Simulation summary

r²SCAN on r²SCAN+rVV10 geometries run on Cu(100) (clean surface), S atom (in F3S, which has no bond to the surface; bonded to 3 F) of reacted SF6 (split into F3S (with no bond to the surface) and 3 × F (on Cu)), adsorbed at an areal density of 0.99/nm² (remark: other products may be lower) finished: ground-state Bader charge of S = 2.62 e